Calculated properties

We ran PET-MAD-S 1.6 (machine-learned potential) on Hf2MoN3 (space group P-3m1) (remark: without LO-TO splitting) and found that its top zone-centre optical mode is 584 cm^-1.
When cubic SnTiO3 (using the PbTiO3 cell parameters) is calculated with WC, the hole effective mass m_h* harmonically averaged over directions is 0.343 m_e.
When RhCo3 (space group Cmmm) (-0.8% biaxial strain in the (010) plane) is calculated with DFT (PBEsol), the net magnetization is 1.4 Bohr magnetons per atom.
When MnFe3Ni4 (space group P2/m) is calculated with DFT (PBEsol), the mean atomic volume is 11 Å³/atom.